Computed values

AgZnF6 (R-3) by r2SCAN meta-GGA -> avg. on-site spring constant k of Ag 537 N/m, avg. on-site spring constant k of Zn 183 N/m, avg. on-site spring constant k of F 107 N/m
orthorhombic Gd5La3O12 (I212121) by r2SCAN meta-GGA -> avg. on-site spring constant k of La 209 N/m, avg. on-site spring constant k of Gd 224 N/m, avg. on-site spring constant k of O 133 N/m